At the LAK on r2SCAN geometries level, an O atom (bonded to 1 Ga and 3 Zn; 2.68 Å from the defect) at interstitial H (charge -1; as H on metal; nearest metals Zn at 1.6 Å, Ga at 2.0 Å, Zn at 2.2 Å, Zn at 2.8 Å and Ga at 2.9 Å) in amorphous InGaZnO4 cooled from the melt at 3 K/ps (remark: such values missed their lab check; a learned potential made the glass; usually not the lowest form at this charge) shows a nuclear quadrupole coupling constant C_Q of ¹⁷O of 1.95 MHz. According to r2SCAN meta-GGA, an O atom (bonded to 2 In, 1 Ga and 1 Zn; 3.92 Å from the defect) at interstitial H (charge -1; as H on metal; nearest metals Zn at 1.7 Å, Zn at 1.7 Å, In at 2.8 Å, Ga at 3.0 Å and Zn at 3.4 Å) in amorphous In-Ga-Zn oxide (In:Ga:Zn = 1:1:4) (remark: such values missed their lab check; a learned potential made the glass; usually not the lowest form at this charge) has a nuclear quadrupole coupling constant C_Q of ¹⁷O of 4.04 MHz and an asymmetry ηQ of the quadrupole coupling tensor of 0.48. According to HSE06 on r2SCAN geometries, an O atom (bonded to 2 Ga and 1 Zn; 2.77 Å from the defect) at interstitial H (charge +1; as a hydroxyl; nearest metals Ga at 2.4 Å, Zn at 2.5 Å, Ga at 2.7 Å, Ga at 2.8 Å and Zn at 2.8 Å) in amorphous oxide of Ga and Zn in the atomic ratio 2:1 (remark: such values missed their lab check; a learned potential made the glass) has a nuclear quadrupole coupling constant C_Q of ¹⁷O of 5.37 MHz. According to r2SCAN meta-GGA, an O atom (bonded to 2 Ga and 1 Zn; 3.19 Å from the defect) at an O vacancy (charge 0; the missing O was bonded to 1 In, 1 Ga and 2 Zn; nearest metals Zn at 1.6 Å, Zn at 1.7 Å, In at 2.1 Å, Ga at 2.9 Å and Ga at 3.7 Å) in amorphous In-Ga-Zn oxide (In:Ga:Zn = 1:1:2) (remark: such values missed their lab check; a learned potential made the glass; includes a lasting rearrangement of the glass) has a nuclear quadrupole coupling constant C_Q of ¹⁷O of 5.85 MHz and an asymmetry ηQ of the quadrupole coupling tensor of 0.68. At the HSE06 on r2SCAN geometries level, an O atom (bonded to 3 In and 1 Zn; 3.09 Å from the defect) at an O vacancy (charge +2; the missing O was bonded to 3 In; nearest metals In at 2.5 Å, In at 2.5 Å, In at 2.5 Å, In at 3.3 Å and Zn at 3.4 Å) in amorphous indium gallium zinc oxide with an atomic ratio of In:Ga:Zn = 2:1:2 (remark: such values missed their lab check; a learned potential made the glass; includes a lasting rearrangement of the glass) shows a nuclear quadrupole coupling constant C_Q of ¹⁷O of 2.28 MHz. At the r2SCAN meta-GGA level, an O atom (bonded to 4 In; 3.02 Å from the defect) at an O vacancy (charge +2; the missing O was bonded to 4 In; nearest metals In at 2.3 Å, In at 2.4 Å, In at 2.4 Å, In at 2.8 Å and In at 3.4 Å) in amorphous indium gallium zinc oxide with an atomic ratio of In:Ga:Zn = 10:1:1 (remark: such values missed their lab check; a learned potential made the glass) shows a nuclear quadrupole coupling constant C_Q of ¹⁷O of 1.76 MHz and an asymmetry ηQ of the quadrupole coupling tensor of 0.42. According to HSE06 on r2SCAN geometries, an O atom (bonded to 2 Ga and 1 Zn; 3.06 Å from the defect) at an O vacancy (charge 0; the missing O was bonded to 3 Ga; nearest metals Ga at 1.4 Å, Ga at 1.7 Å, Ga at 1.9 Å, Zn at 3.5 Å and Zn at 3.5 Å) in amorphous In-Ga-Zn oxide (In:Ga:Zn = 1:3:2) (remark: such values missed their lab check; a learned potential made the glass) has a nuclear quadrupole coupling constant C_Q of ¹⁷O of 6.66 MHz. At the r2SCAN meta-GGA level, an O atom (bonded to 3 In and 1 Ga; 3.47 Å from the defect) at interstitial H (charge +1; as a hydroxyl; nearest metals Zn at 2.3 Å, In at 2.6 Å, In at 2.7 Å, In at 2.8 Å and In at 2.9 Å) in amorphous In-Ga-Zn oxide (In:Ga:Zn = 5:1:3) (remark: such values missed their lab check; a learned potential made the glass; the sign means little, as η is near 1) shows a nuclear quadrupole coupling constant C_Q of ¹⁷O of -1.94 MHz and an asymmetry ηQ of the quadrupole coupling tensor of 0.90. At the LAK on r2SCAN geometries level, an O atom (bonded to 1 In and 3 Ga at 1.88 to 2.34 Å) in amorphous oxide of In and Ga in the atomic ratio 1:1 (melt-quench model no. 3, without defects) (remark: such values missed their lab check; a learned potential made the glass; the sign means little, as η is near 1) shows a nuclear quadrupole coupling constant C_Q of ¹⁷O of -3.12 MHz.